Task: estimate the DFT-r2SCAN result for H at an interstitial site in cubic RuAl [Pm3̄m, cubic] (CsCl-type structure, 108-site supercell) (remark: not checked against measurements).
Answer: site preference energy (by which it's more stable than H off-centre on a vacant Al site, in the Ru-rich limit) 2.38 eV and site preference energy (by which it's more stable than H off-centre on a vacant Ru site, in the Ru-rich limit) 1.25 eV

Q: What does DFT-r2SCAN give for Si-site As in orthorhombic NiSi [Pnma, orthorhombic] (MnP-type structure, 96-site supercell) (remark: not checked against measurements)?
A: The site preference energy (by which it's more stable than As on Ni's site, in the Si-rich limit) is 2.45 eV and the site preference energy (by which it's more stable than interstitial As, in the Si-rich limit) is 3.16 eV.